DFT results

crystal & symmetry & theory & result \\
\hline
monoclinic Al$_{2}$TiBr$_{8}$ & C2/c, #15 & r²SCAN+U+rVV10 & n-type DOS effective mass 11 mₑ; effective density of states at the conduction band edge at room temperature 9.8e+20 per cm³; energy separation to the next conduction band of the same spin 0.62 eV; m$_{h}$* 27 mₑ; density of states effective mass of holes 14 mₑ; valence band effective density of states N$_{v}$ at room temperature 1.3e+21 per cm³ \\
FeTeBr7 & P1 & r²SCAN+U+rVV10 & n-type DOS effective mass 11 mₑ; effective density of states at the conduction band edge at room temperature 9e+20 per cm³; energy separation to the next conduction band of the same spin 0.01 eV; energy of the opposite-spin conduction band minimum above the CBM 0.01 eV; m$_{h}$* 4.0 mₑ; density of states effective mass of holes 4.5 mₑ \\
monoclinic ThZrF$_{8}$ & P2$_{1}$/c, #14 & r2SCAN meta-GGA & n-type DOS effective mass 15 mₑ; effective density of states at the conduction band edge at room temperature 1.4e+21 per cm³; energy of the next conduction band above the lowest one 0.00 eV; m$_{h}$* 13 mₑ; density of states effective mass of holes 11 mₑ; valence band effective density of states N$_{v}$ at room temperature 9.2e+20 per cm³ \\
monoclinic K$_{3}$TlU$_{2}$Te$_{6}$ & C2/m, #12 & r²SCAN+rVV10 & n-type DOS effective mass 12 mₑ; effective density of states at the conduction band edge at room temperature 1.1e+21 per cm³; energy separation to the next conduction band of the same spin 0.20 eV; m$_{h}$* 2.2 mₑ; density of states effective mass of holes 3.0 mₑ; valence band effective density of states N$_{v}$ at room temperature 1.3e+20 per cm³ \\
V2O3 & P-1 & r²SCAN+U & n-type DOS effective mass 17 mₑ; effective density of states at the conduction band edge at room temperature 1.8e+21 per cm³; energy separation to the next conduction band of the same spin 0.03 eV; m$_{h}$* 26 mₑ; density of states effective mass of holes 10 mₑ; valence band effective density of states N$_{v}$ at room temperature 8.1e+20 per cm³ \\
KMgScCl6 & P-31c & r²SCAN+rVV10 & n-type DOS effective mass 18 mₑ; effective density of states at the conduction band edge at room temperature 2e+21 per cm³; energy of the next conduction band above the lowest one 0.00 eV; m$_{h}$* 6.0 mₑ; density of states effective mass of holes 9.8 mₑ; valence band effective density of states N$_{v}$ at room temperature 7.7e+20 per cm³ \\
monoclinic Ag$_{2}$CdSiSe$_{3}$S & Cm, #8 & r²SCAN+rVV10 & n-type DOS effective mass 0.15 mₑ; effective density of states at the conduction band edge at room temperature 1.5e+18 per cm³; energy of the next conduction band above the lowest one 1.58 eV; m$_{h}$* 0.88 mₑ; density of states effective mass of holes 1.5 mₑ; valence band effective density of states N$_{v}$ at room temperature 4.6e+19 per cm³ \\
RbKAs3 & Fmmm & r²SCAN+rVV10 & n-type DOS effective mass 1.8 mₑ; effective density of states at the conduction band edge at room temperature 5.9e+19 per cm³; energy of the next conduction band above the lowest one 0.05 eV; m$_{h}$* 0.54 mₑ; density of states effective mass of holes 0.57 mₑ; valence band effective density of states N$_{v}$ at room temperature 1.1e+19 per cm³ \\
DyTb$_2$Cs$_3$Te$_6$ & No. 12 & r²SCAN+rVV10 & n-type DOS effective mass 1.2 mₑ; effective density of states at the conduction band edge at room temperature 3.2e+19 per cm³; energy of the next conduction band above the lowest one 0.29 eV; m$_{h}$* 0.52 mₑ; density of states effective mass of holes 1.1 mₑ; valence band effective density of states N$_{v}$ at room temperature 2.8e+19 per cm³ \\
trigonal Li$_{2}$CeN$_{2}$ & P$\bar{3}$m1, #164 & r2SCAN meta-GGA & n-type DOS effective mass 15 mₑ; effective density of states at the conduction band edge at room temperature 1.4e+21 per cm³; energy of the next conduction band above the lowest one 0.28 eV; m$_{h}$* 1.1 mₑ; density of states effective mass of holes 1.7 mₑ; valence band effective density of states N$_{v}$ at room temperature 5.4e+19 per cm³ \\
orthorhombic Ba$_{3}$MgGeN$_{4}$ & Pnna, #52 & r2SCAN meta-GGA & n-type DOS effective mass 0.47 mₑ; effective density of states at the conduction band edge at room temperature 8e+18 per cm³; energy of the next conduction band above the lowest one 0.33 eV; m$_{h}$* 1.6 mₑ; density of states effective mass of holes 3.3 mₑ; valence band effective density of states N$_{v}$ at room temperature 1.5e+20 per cm³ \\
Rh2O3(II)-type Al$_{2}$O$_{3}$ & - & r2SCAN meta-GGA & n-type DOS effective mass 0.38 mₑ; effective density of states at the conduction band edge at room temperature 5.9e+18 per cm³; energy of the next conduction band above the lowest one 2.68 eV; m$_{h}$* 2.9 mₑ; density of states effective mass of holes 3.2 mₑ; valence band effective density of states N$_{v}$ at room temperature 1.5e+20 per cm³ \\
tetragonal Cs$_{4}$FeSe$_{4}$ & P4$_{2}$/nmc, #137 & r²SCAN+rVV10 & n-type DOS effective mass 2.3 mₑ; effective density of states at the conduction band edge at room temperature 8.5e+19 per cm³; energy separation to the next conduction band of the same spin 0.00 eV; energy of the opposite-spin conduction band minimum above the CBM 1.20 eV; m$_{h}$* 2.3 mₑ; density of states effective mass of holes 4.2 mₑ \\
NH4CH2NS2 & Cc & r²SCAN+rVV10 & n-type DOS effective mass 1.9 mₑ; effective density of states at the conduction band edge at room temperature 6.8e+19 per cm³; energy of the next conduction band above the lowest one 0.02 eV; m$_{h}$* 4.5 mₑ; density of states effective mass of holes 8.2 mₑ; valence band effective density of states N$_{v}$ at room temperature 5.9e+20 per cm³ \\
monoclinic Rb$_{2}$KPuF$_{6}$ & P2$_{1}$/c, #14 & r2SCAN meta-GGA & n-type DOS effective mass 32 mₑ; effective density of states at the conduction band edge at room temperature 4.5e+21 per cm³; energy separation to the next conduction band of the same spin 0.00 eV; energy of the opposite-spin conduction band minimum above the CBM 0.57 eV; density of states effective mass of holes 28 mₑ; valence band effective density of states N$_{v}$ at room temperature 3.7e+21 per cm³ \\
tetragonal MgRhOsO$_{6}$ & P4$_{2}$nm, #102 & r2SCAN meta-GGA & n-type DOS effective mass 2.7 mₑ; effective density of states at the conduction band edge at room temperature 1.1e+20 per cm³; energy separation to the next conduction band of the same spin 0.00 eV; m$_{h}$* 3.0 mₑ; density of states effective mass of holes 3.3 mₑ; valence band effective density of states N$_{v}$ at room temperature 1.5e+20 per cm³ \\
orthorhombic Na$_{2}$PuF$_{6}$ & Immm, #71 & r2SCAN meta-GGA & n-type DOS effective mass 13 mₑ; effective density of states at the conduction band edge at room temperature 1.2e+21 per cm³; energy separation to the next conduction band of the same spin 0.30 eV; energy of the opposite-spin conduction band minimum above the CBM 0.93 eV; m$_{h}$* 9.6 mₑ; density of states effective mass of holes 9.0 mₑ \\
tetragonal NaMnScF$_{6}$ & P4$_{2}$nm, #102 & r²SCAN+U & n-type DOS effective mass 1.3 mₑ; effective density of states at the conduction band edge at room temperature 3.8e+19 per cm³; energy separation to the next conduction band of the same spin 0.01 eV; energy of the opposite-spin conduction band minimum above the CBM 0.09 eV; m$_{h}$* 9.5 mₑ; density of states effective mass of holes 14 mₑ \\
trigonal K$_{3}$PaSi$_{2}$O$_{8}$ & P$\bar{3}$m1, #164 & r2SCAN meta-GGA & n-type DOS effective mass 23 mₑ; effective density of states at the conduction band edge at room temperature 2.7e+21 per cm³; energy of the next conduction band above the lowest one 0.47 eV; m$_{h}$* 7.9 mₑ; density of states effective mass of holes 14 mₑ; valence band effective density of states N$_{v}$ at room temperature 1.3e+21 per cm³ \\
monoclinic CsPO$_{3}$ & P2$_{1}$/c, #14 & r2SCAN meta-GGA & n-type DOS effective mass 0.45 mₑ; effective density of states at the conduction band edge at room temperature 7.7e+18 per cm³; energy of the next conduction band above the lowest one 0.92 eV; m$_{h}$* 21 mₑ; density of states effective mass of holes 14 mₑ; valence band effective density of states N$_{v}$ at room temperature 1.3e+21 per cm³ \\
triclinic LiPbP$_{3}$O$_{9}$ & P$\bar{1}$, #2 & r2SCAN meta-GGA & n-type DOS effective mass 2.0 mₑ; effective density of states at the conduction band edge at room temperature 7.2e+19 per cm³; energy of the next conduction band above the lowest one 0.16 eV; m$_{h}$* 2.8 mₑ; density of states effective mass of holes 4.4 mₑ; valence band effective density of states N$_{v}$ at room temperature 2.3e+20 per cm³ \\
orthorhombic Ho$_{4}$GaSbS$_{9}$ & Aea2, #41 & r2SCAN meta-GGA & n-type DOS effective mass 3.4 mₑ; effective density of states at the conduction band edge at room temperature 1.5e+20 per cm³; energy of the next conduction band above the lowest one 0.00 eV; m$_{h}$* 2.3 mₑ; density of states effective mass of holes 4.8 mₑ; valence band effective density of states N$_{v}$ at room temperature 2.6e+20 per cm³ \\
monoclinic NaCrZr$_{2}$F$_{11}$ & C2/m, #12 & r²SCAN+U & n-type DOS effective mass 16 mₑ; effective density of states at the conduction band edge at room temperature 1.6e+21 per cm³; energy separation to the next conduction band of the same spin 0.08 eV; density of states effective mass of holes 29 mₑ; valence band effective density of states N$_{v}$ at room temperature 3.9e+21 per cm³; VB1–VB2 splitting in the spin channel of the VBM 1.03 eV \\
MnO6PaPt & C2/c, no. 15 & r2SCAN meta-GGA & n-type DOS effective mass 2.3 mₑ; effective density of states at the conduction band edge at room temperature 8.6e+19 per cm³; energy separation to the next conduction band of the same spin 0.00 eV; m$_{h}$* 1.6 mₑ; density of states effective mass of holes 1.7 mₑ; valence band effective density of states N$_{v}$ at room temperature 5.6e+19 per cm³ \\
Na2BiScO4 & P2/m & r2SCAN meta-GGA & n-type DOS effective mass 3.1 mₑ; effective density of states at the conduction band edge at room temperature 1.4e+20 per cm³; energy of the next conduction band above the lowest one 0.75 eV; m$_{h}$* 1.0 mₑ; density of states effective mass of holes 2.6 mₑ; valence band effective density of states N$_{v}$ at room temperature 1e+20 per cm³ \\
monoclinic YInTe$_{2}$ & P2/m, #10 & r²SCAN+rVV10 & n-type DOS effective mass 1.2 mₑ; effective density of states at the conduction band edge at room temperature 3.2e+19 per cm³; energy of the next conduction band above the lowest one 0.00 eV; m$_{h}$* 0.39 mₑ; density of states effective mass of holes 0.53 mₑ; valence band effective density of states N$_{v}$ at room temperature 9.6e+18 per cm³ \\
monoclinic NaTl$_{3}$Ce$_{2}$Se$_{6}$ & C2/m, #12 & r²SCAN+rVV10 & n-type DOS effective mass 29 mₑ; effective density of states at the conduction band edge at room temperature 3.8e+21 per cm³; energy of the next conduction band above the lowest one 0.00 eV; m$_{h}$* 0.84 mₑ; density of states effective mass of holes 0.92 mₑ; valence band effective density of states N$_{v}$ at room temperature 2.2e+19 per cm³ \\
tetragonal FrZn$_{4}$P$_{3}$ & P4/mmm, #123 & r2SCAN meta-GGA & n-type DOS effective mass 0.62 mₑ; effective density of states at the conduction band edge at room temperature 1.2e+19 per cm³; energy of the next conduction band above the lowest one 1.14 eV; m$_{h}$* 0.74 mₑ; density of states effective mass of holes 1.8 mₑ; valence band effective density of states N$_{v}$ at room temperature 6.3e+19 per cm³ \\
monoclinic C$_{16}$H$_{13}$NO$_{5}$S$_{2}$Se & P2$_{1}$, #4 & r²SCAN+rVV10 & n-type DOS effective mass 6.9 mₑ; effective density of states at the conduction band edge at room temperature 4.5e+20 per cm³; energy of the next conduction band above the lowest one 0.00 eV; m$_{h}$* 26 mₑ; density of states effective mass of holes 11 mₑ; valence band effective density of states N$_{v}$ at room temperature 9.6e+20 per cm³ \\
RbLi2YBr6 & R3 & r²SCAN+rVV10 & n-type DOS effective mass 14 mₑ; effective density of states at the conduction band edge at room temperature 1.3e+21 per cm³; energy of the next conduction band above the lowest one 0.01 eV; m$_{h}$* 3.3 mₑ; density of states effective mass of holes 14 mₑ; valence band effective density of states N$_{v}$ at room temperature 1.3e+21 per cm³ \\
monoclinic BaZr$_{2}$F$_{10}$ & C2/c, #15 & r2SCAN meta-GGA & n-type DOS effective mass 6.1 mₑ; effective density of states at the conduction band edge at room temperature 3.8e+20 per cm³; energy of the next conduction band above the lowest one 0.02 eV; m$_{h}$* 30 mₑ; density of states effective mass of holes 20 mₑ; valence band effective density of states N$_{v}$ at room temperature 2.3e+21 per cm³ \\
monoclinic FeSeS & P2/m, #10 & r2SCAN meta-GGA & n-type DOS effective mass 5.0 mₑ; effective density of states at the conduction band edge at room temperature 2.8e+20 per cm³; energy of the next conduction band above the lowest one 0.12 eV; m$_{h}$* 0.89 mₑ; density of states effective mass of holes 1.4 mₑ; valence band effective density of states N$_{v}$ at room temperature 4.1e+19 per cm³ \\